First-principles data

Q: What does rev-vdW-DF2 give for the (10-3) surface of ZrTe2S in P21/m?
A: The work function is 4.9 eV.

Task: estimate the HSE06 result for Pb5Zr3Ti2O15 in Cm.
Answer: volume 14 Å³ per atom